First-principles data

Formula	Space group	Case	Theory	Remark	Result
BaLaAuTe<sub>2</sub>Se	Cmcm	-	r2SCAN+rVV10 and r2SCAN	-	centre of the most intense infrared absorption band 123 cm^-1; highest infrared intensity among the vibrational modes 260 km/mol; total intensity of the IR-active modes 1095 km/mol; maximum polar LO phonon wavenumber 179 cm^-1
LaAg3Se3	R-3	-	r2SCAN+rVV10	-	constant-volume specific heat (Cv, 298 K) 0.243 J g⁻¹ K⁻¹
BeSnN<sub>2</sub>	Pna2<sub>1</sub>	hole transport	HSE06+SOC	-	S at carrier concentration 1e+18 cm⁻³ and T = 300 K 500 uV/K; S at carrier concentration 1e+19 cm⁻³ and T = 300 K 306 uV/K; S at carrier concentration 1e+20 cm⁻³ and T = 300 K 142 uV/K; S at carrier concentration 1e+21 cm⁻³ and T = 300 K 71 uV/K
monoclinic Rb<sub>2</sub>KScF<sub>6</sub>	-	-	DFT (r2SCAN)	-	constant-volume specific heat (Cv, 298 K) 0.608 J g⁻¹ K⁻¹
BaAl<sub>4</sub>O<sub>7</sub>	Pmn2<sub>1</sub>	at 300 K	DFT (r2SCAN)	-	median speed of the phonons responsible for heat conduction along the easiest heat-flow direction 1.8 km s⁻¹; median lifetime of heat-carrying phonons along the direction of highest thermal conductivity 1.6 ps
La<sub>3</sub>CuGeS<sub>7</sub>	P6<sub>3</sub>	-	DFT (r2SCAN)	-	root-mean-square displacement of sulfur along the c axis at 298 K 0.096 Å; rms displacement of S perpendicular to c at 298 K 0.091 Å
KCdB3O6	C2/c	-	hybrid DFT (HSE06)	-	optical dielectric constant 2.49; RI 1.58; birefringence Δn 0.111; reflectance R (hν < E<sub>g</sub>) 0.050; electronic part of the polarisability (α<sub>el</sub>) 11.3 Å³ per formula unit
BeAl<sub>2</sub>SiN<sub>4</sub>	I-42m	-	DFT (r2SCAN)	-	static relative permittivity 9
CaVO<sub>2</sub>	R-3m	at 600 K	r2SCAN+U	-	heat-carrier mean free path (median) 19 nm; median speed of heat-carrying phonons 4.0 km s⁻¹; median τ<sub>ph</sub> (heat carriers) 4.4 ps
AgCu<sub>2</sub>PS<sub>4</sub>	Pmn2<sub>1</sub>	-	DFT (r2SCAN)	-	percent a-axis strain at 1% volumetric strain 0.34; percentage b-axis strain at 1% volumetric strain 0.39; percentage change in lattice constant c for a volume change of 1% 0.28
BaLu<sub>2</sub>O<sub>4</sub>	Pnma	-	DFT (r2SCAN)	-	one-dimensional r.m.s. amplitude of vibration of barium atoms at 0 K 0.034 Å; one-dimensional r.m.s. amplitude of vibration of lutetium atoms at 0 K 0.029 Å; one-dimensional r.m.s. amplitude of vibration of oxygen atoms at 0 K 0.056 Å
CaSeO<sub>4</sub>·2H<sub>2</sub>O	C2/c	-	r2SCAN+rVV10	without LO-TO splitting	ω<sub>max</sub>(Γ) 3575 cm^-1